Calculated properties

## orthorhombic lanthanum orthotantalate, tantalum-site yttrium (Y_Ta), 1/4 substitution
GW (G₀W₀@r²SCAN) results
computed widest gap near the Fermi level: 5.516 eV
computed gap between filled and empty levels: 5.516 eV

## ZrIrIn5 (P4/mmm, no. 123), zirconium-site yttrium (Y_Zr), 1/4 substitution
HSE06 results
substitution energy: -1.16 eV